compound & symmetry & system & theory & remark & result \\
\hline
CuCdGaTe$_{3}$ & Cm & - & r²SCAN+rVV10 & - & density 5.92 g/cm³; energy above competing phases 22 meV/atom; cohesive energy 3.01 eV/atom \\
Be$_{2}$Sn$_{2}$As$_{3}$P & C2 & - & G0W0 with spin-orbit coupling & - & calculated band gap 1.43 eV \\
Ba$_{2}$V$_{2}$O$_{5}$ & P4/mmm & - & r2SCAN meta-GGA & - & net magnetic moment 0.00 μB per atom \\
Ti$_{8}$C$_{4}$O$_{3}$ & R$\bar{3}$m & - & r2SCAN meta-GGA & - & bulk modulus 218 GPa \\
CoPd$_{15}$Se$_{32}$ & P$\bar{1}$ & - & r2SCAN meta-GGA & the magnetic order is undecided & net magnetic moment 0.02 μB per atom \\
(201)-oriented Th$_{2}$Cu$_{2}$Sn surface & P4/mbm & - & RPBE & - & adsorption energy of O by RPBE -2.67 eV; adsorption energy of CO by RPBE -1.57 eV; adsorption energy of O less that of CO by RPBE -1.11 eV \\
PbSn(BO$_{3}$)$_{2}$ & R$\bar{3}$ & - & HSE06 hybrid DFT & - & calculated least direct gap 5.62 eV; density 6.05 g/cm³; energy above competing phases 0 meV/atom \\
pyrite-type SiN$_{2}$ & - & - & r2SCAN meta-GGA & - & formation energy -0.62 eV per atom \\
NbPd$_{5}$Ag$_{2}$ & I4/mmm & - & r2SCAN meta-GGA & - & volume 15.7 Å³ per atom \\
CdZn4Se4S & Imm2 & - & first-order quasi-harmonic phonons in HSE06 (with r²SCAN's k-mesh correction) & - & volume at 300 K with vibrations by HSE06 23.77 Å³ per atom; share of the positive part of the expansion at 300 K that modes with a negative Grüneisen parameter cancel, by HSE06 21 % \\
(10$\bar{1}$1)-oriented Pr$_{2}$Mn$_{4}$Co$_{13}$ surface & R3m & - & r2SCAN meta-GGA & - & surface energy 1.60 J/m² \\
ordered PbSe$_{0.75}$S$_{0.25}$ & P4/mmm & neutral Pb vacancy defect (VPb), Pb-rich & r²SCAN+rVV10 & - & formation energy 1.82 eV \\